DFT results

the 180° domain wall on (31-40) in wurtzite AlN, an IDB* with a kink every 3½ cells, whose step moves those kinks, at +3% biaxial strain across the polar axis by r2SCAN+rVV10 (remark: this method missed its lab check) => wall-normal expansion 4 pm
180° domain wall parallel to (21-30) in ZnO (wurtzite, P6_3mc), IDB* model, kink interval 2½ cells, step mechanism: kink motion, biaxial strain (in the plane perpendicular to the polarization axis): -1% by r2SCAN+rVV10 (remark: this method missed its lab check) => wall-normal expansion 8 pm